MgSnBr4 in P2/m | r²SCAN+rVV10 | E_hull: 47 meV per atom | atomization energy per atom: 3.09 eV per atom | mass density: 4.24 g cm⁻³ | DFT+SOC formation energy: -1.216 eV per atom